compound, space group, system, functional, result
RhRu3Y4, No. 123, "neutral Rh antisite on the Ru site (site 1 of 3), 32-atom supercell", PBEsol, density of states within about 0.4 eV of the Fermi level 0.654 states/eV per atom
Cr3Ir, Pm-3n, -, rMS-RPBEl, density of states within about 0.4 eV of the Fermi level 1.316 states/eV per atom
NiPt4Co2Fe3, No. 25, "Au-on-Pt substitution (next to 8 Fe, 1 Ni and 3 Pt), 1 of 16 replaced", PBEsol, density of states within about 0.4 eV of the Fermi level 0.953 states/eV per atom; spin polarisation near the Fermi level -48.78 %; net spin moment of the cell 56.3 μB; largest spin moment on one atom 2.892 μB
Ni6ScGe4, No. 187, -, HISS, density of states within about 0.4 eV of the Fermi level 0.348 states/eV per atom
Sn4Mg2Sr, No. 2, "Ge-on-Sn substitution (site 4 of 4), 1 of 16 replaced", HSE06, density of states within about 0.4 eV of the Fermi level 0.314 states/eV per atom
TiIr3, P63/mmc, -, PBEsol, density of states within about 0.4 eV of the Fermi level 0.836 states/eV per atom
layered perovskite Sr2RuO4, I4/mmm, "N substituting for O (next to 1 Ru), 1 in 20", N12, density of states within about 0.4 eV of the Fermi level 0.564 states/eV per atom
Al5Au7, No. 12, "Si-on-Al substitution (12-fold site), 1 of 15 replaced", MS-B86bl, density of states within about 0.4 eV of the Fermi level 0.273 states/eV per atom
Cu5Ru, No. 12, "neutral Cu-site vacancy (next to 12 Cu), 30-atom supercell", PBEsol, density of states within about 0.4 eV of the Fermi level 0.551 states/eV per atom
PtNbGe, No. 187, "neutral Ge antisite on the Nb site, 36-atom supercell", r²SCAN, density of states within about 0.4 eV of the Fermi level 0.569 states/eV per atom
TiSc4As5, No. 87, "neutral As-site vacancy (next to 4 Sc and 2 Ti), 40-atom supercell", PBEsol, density of states within about 0.4 eV of the Fermi level 0.381 states/eV per atom
TiS, P63/mmc, "Ag substituting for Ti, 1 in 18", r²SCAN, density of states within about 0.4 eV of the Fermi level 0.659 states/eV per atom